First-principles data

[r2SCAN+U+rVV10 shifted to the HSE06 gap] WP5O15 [P21/m]: RI (long-wavelength limit) = 1.69, ε∞ = 2.87, index of refraction at 589 nm = 1.73, optical birefringence (λ → ∞) = 0.140, birefringence Δn at 589 nm = 0.181, photon energy at which the direct absorption coefficient reaches 1 μm⁻¹ = 2.88 eV
[r2SCAN+rVV10 shifted to the HSE06 gap] Cs5S3 [#87]: RI (long-wavelength limit) = 1.95, ε∞ = 3.82, index of refraction at 589 nm = 2.03, optical birefringence (λ → ∞) = 0.042, birefringence Δn at 589 nm = 0.047, photon energy at which the direct absorption coefficient reaches 1 μm⁻¹ = 2.99 eV